DFT results

- ZnO(10-10) [P63mc] deposited on HfO2(100) [Pca21]: r²SCAN+rVV10 with HSE06 band edges valence band lineup (ZnO measured from HfO2) 1.21 eV, conduction band lineup (ZnO measured from HfO2) -2.30 eV [expt.: the interface of HfO2 with ZnO: conduction band offset = 2.29 eV (HfO2's edge is the higher)]
- NaBr(110) [Fm-3m] deposited on ScNiSb(110) [F-43m], fit 3: r²SCAN+rVV10 with HSE06 band edges valence band lineup (NaBr measured from ScNiSb) -4.56 eV, conduction band lineup (NaBr measured from ScNiSb) 0.421 eV
- LiCl(100) [Fm-3m] deposited on Ca4Sb2O(001) [I4/mmm]: r²SCAN+rVV10 with HSE06 band edges valence band lineup (LiCl measured from Ca4Sb2O) -4.41 eV, conduction band lineup (LiCl measured from Ca4Sb2O) 2.12 eV
- Fm-3m ZrO2(110) on P-1 HfZrO4(001) [baddeleyite (001)]: r²SCAN+rVV10 with HSE06 band edges valence band lineup (ZrO2 measured from HfZrO4) 0.0393 eV, conduction band lineup (ZrO2 measured from HfZrO4) -0.334 eV
- Fm-3m BaO(100) on P-43m Cu3TaS4(100): r²SCAN+rVV10 with HSE06 band edges valence band lineup (BaO measured from Cu3TaS4) 0.580 eV, conduction band lineup (BaO measured from Cu3TaS4) 0.960 eV
- Fm-3m KCl(100) on Pnnm In4Te3(010): r²SCAN+rVV10 with HSE06 band edges valence band lineup (KCl measured from In4Te3) -3.23 eV, conduction band lineup (KCl measured from In4Te3) 2.90 eV
- CaF2(111) [Fm-3m] deposited on BaAl2O4(0001) [P6322]: r²SCAN+rVV10 with HSE06 band edges valence band lineup (CaF2 measured from BaAl2O4) -2.42 eV, conduction band lineup (CaF2 measured from BaAl2O4) 1.44 eV
- KCl(100) [Fm-3m] deposited on OsAl2(001) [I4/mmm], fit 2: r²SCAN+rVV10 with HSE06 band edges valence band lineup (KCl measured from OsAl2) -4.65 eV, conduction band lineup (KCl measured from OsAl2) 0.913 eV
- P-3m1 La2O3(0001) on P4mm BaTiO3(100): r²SCAN+rVV10 with HSE06 band edges valence band lineup (La2O3 measured from BaTiO3) 0.185 eV, conduction band lineup (La2O3 measured from BaTiO3) 2.17 eV
- P3121 BeF2(10-10) on Pmc21 ScAlN2(110) [wurtzite (10-10)]: r²SCAN+rVV10 with HSE06 band edges valence band lineup (BeF2 measured from ScAlN2) -4.99 eV, conduction band lineup (BeF2 measured from ScAlN2) 1.87 eV
- GaSb(110) [F-43m] deposited on CaMg2N2(0001) [P-3m1]: r²SCAN+rVV10 with HSE06 band edges valence band lineup (GaSb measured from CaMg2N2) 0.287 eV, conduction band lineup (GaSb measured from CaMg2N2) -2.41 eV
- SiO2(001) [P41212] deposited on Bi12GeO20(100) [I23], fit 2: r²SCAN+rVV10 with HSE06 band edges valence band lineup (SiO2 measured from Bi12GeO20) -1.88 eV, conduction band lineup (SiO2 measured from Bi12GeO20) 2.31 eV
- Pnma Sb2Se3(100) on P63/mmc LaSeF(10-10): r²SCAN+rVV10 with HSE06 band edges valence band lineup (Sb2Se3 measured from LaSeF) -0.104 eV, conduction band lineup (Sb2Se3 measured from LaSeF) -1.21 eV
- Pnma Ca3AsN(100) on I41/amd ScVO4(101): r²SCAN+rVV10 with HSE06 band edges valence band lineup (Ca3AsN measured from ScVO4) 3.91 eV, conduction band lineup (Ca3AsN measured from ScVO4) 1.40 eV
- Sr3Ti2O7(001) [I4/mmm] deposited on BaTiO3(100) [Amm2]: r²SCAN+rVV10 with HSE06 band edges valence band lineup (Sr3Ti2O7 measured from BaTiO3) -0.251 eV, conduction band lineup (Sr3Ti2O7 measured from BaTiO3) -0.314 eV
- P42/mnm SnO2(100) on I41/amd LuVO4(110), fit 2: r²SCAN+rVV10 with HSE06 band edges valence band lineup (SnO2 measured from LuVO4) -0.102 eV, conduction band lineup (SnO2 measured from LuVO4) -1.67 eV
- CaSe(100) [Fm-3m] deposited on Li2PdO2(001) [Immm]: r²SCAN+rVV10 with HSE06 band edges valence band lineup (CaSe measured from Li2PdO2) 0.747 eV, conduction band lineup (CaSe measured from Li2PdO2) 0.347 eV
- Cu3TaTe4(100) [P-43m] deposited on PbZrO3(001) [Pbam]: r²SCAN+rVV10 with HSE06 band edges valence band lineup (Cu3TaTe4 measured from PbZrO3) 0.851 eV, conduction band lineup (Cu3TaTe4 measured from PbZrO3) -1.05 eV
- SrO(100) [Fm-3m] deposited on Gd2Ti2O7(100) [Fd-3m]: r²SCAN+rVV10 with HSE06 band edges (remark: 4f levels left out) valence band lineup (SrO measured from Gd2Ti2O7) 0.569 eV, conduction band lineup (SrO measured from Gd2Ti2O7) 0.853 eV
- LiI(100) [Fm-3m] deposited on CaMg2As2(10-11) [P-3m1]: r²SCAN+rVV10 with HSE06 band edges valence band lineup (LiI measured from CaMg2As2) -2.31 eV, conduction band lineup (LiI measured from CaMg2As2) 0.807 eV
- Fm-3m CeO2(110) on Pm-3m LaAlO3(110): r²SCAN+rVV10 with HSE06 band edges valence band lineup (CeO2 measured from LaAlO3) -0.436 eV, conduction band lineup (CeO2 measured from LaAlO3) -1.83 eV
- MgO(100) [Fm-3m] deposited on NaH(100) [Fm-3m]: r²SCAN+rVV10 with HSE06 band edges valence band lineup (MgO measured from NaH) -0.924 eV, conduction band lineup (MgO measured from NaH) 0.873 eV
- RbHoS2(0001) [R-3m] deposited on Pd3P2S8(0001) [P-3m1]: r²SCAN+rVV10 with HSE06 band edges (remark: 4f levels left out) valence band lineup (RbHoS2 measured from Pd3P2S8) 1.80 eV, conduction band lineup (RbHoS2 measured from Pd3P2S8) 2.44 eV
- R-3m CsICl2(11-20) on P-3m1 Ge2As2Te5(0001): r²SCAN+rVV10 with HSE06 band edges valence band lineup (CsICl2 measured from Ge2As2Te5) -1.84 eV, conduction band lineup (CsICl2 measured from Ge2As2Te5) 0.915 eV
- NaI(100) [Fm-3m] deposited on PbTe(100) [Fm-3m], fit 2: r²SCAN+rVV10 with HSE06 band edges valence band lineup (NaI measured from PbTe) -1.36 eV, conduction band lineup (NaI measured from PbTe) 2.72 eV
- SrMg2N2(10-11) [P-3m1] deposited on TeO3(01-12) [R-3c]: r²SCAN+rVV10 with HSE06 band edges valence band lineup (SrMg2N2 measured from TeO3) 2.62 eV, conduction band lineup (SrMg2N2 measured from TeO3) 2.42 eV
- BaO(100) [Fm-3m] deposited on SrO2(001) [I4/mmm]: r²SCAN+rVV10 with HSE06 band edges valence band lineup (BaO measured from SrO2) 1.14 eV, conduction band lineup (BaO measured from SrO2) -0.339 eV
- PbTe(100) [Fm-3m] deposited on BaHBr(001) [P4/nmm]: r²SCAN+rVV10 with HSE06 band edges valence band lineup (PbTe measured from BaHBr) 1.78 eV, conduction band lineup (PbTe measured from BaHBr) -1.91 eV
- SrF2(110) [Fm-3m] deposited on WS2(0001) [P63/mmc], fit 2: r²SCAN+rVV10 with HSE06 band edges valence band lineup (SrF2 measured from WS2) -3.21 eV, conduction band lineup (SrF2 measured from WS2) 4.36 eV
- P2/c InNbO4(010) on C2/c Ta2O5(110), fit 3: r²SCAN+rVV10 with HSE06 band edges valence band lineup (InNbO4 measured from Ta2O5) -0.334 eV, conduction band lineup (InNbO4 measured from Ta2O5) -0.152 eV
- CaWO4(112) [I41/a] deposited on LuNbO4(010) [C2/c]: r²SCAN+rVV10 with HSE06 band edges valence band lineup (CaWO4 measured from LuNbO4) 0.0724 eV, conduction band lineup (CaWO4 measured from LuNbO4) 0.450 eV
- GaSe(0001) [P-6m2] deposited on Bi2O2Se(101) [I4/mmm]: r²SCAN+rVV10 with HSE06 band edges valence band lineup (GaSe measured from Bi2O2Se) -0.596 eV, conduction band lineup (GaSe measured from Bi2O2Se) 0.236 eV